Computed values

We ran B3LYP-D4/C-PCM on the second intermediate in the aqueous cleavage of the Ge-Ge bond of GeH(GeH3)(OH)-GeH3 (a cluster model of germanium) by F⁻ with NH4⁺ (3 further explicit waters, etchant at 1 mol/L, its parts already together, direct path with no adduct; at this point: with the bond broken and a new group on the center) and found that its Ge-Ge distance (bond to the leaving group) is 4.520 Å, its Ge-F distance (new bond) is 1.865 Å and its angle between the new bond and the bond to the leaving group is 133 degrees.
We ran B3LYP-D4/C-PCM on the second transition state in the aqueous cleavage of the Ge-Ge bond of Ge(GeH3)(OH)2-GeH3 (a cluster model of germanium) by HF (2 further explicit waters, etchant at 1 mol/L, direct path with no adduct; at this point: H transfer) and found that its Ge-Ge distance (bond to the leaving group) is 4.186 Å and its magnitude of the imaginary frequency is 306 cm-1.
We ran B3LYP-D4/C-PCM on the third intermediate in the aqueous oxidation of the Ge-Ge bond of Ge(OH)3-GeH3 (a cluster model of germanium) by peracetic acid with HF (3 further explicit waters, etchant at 1 mol/L, its parts already together, multistep oxidation; at this point: adduct) and found that its Ge-Ge distance (bond to the leaving group) is 2.456 Å, its Ge-F distance (new bond) is 1.862 Å and its angle between the new bond and the bond to the leaving group is 97 degrees.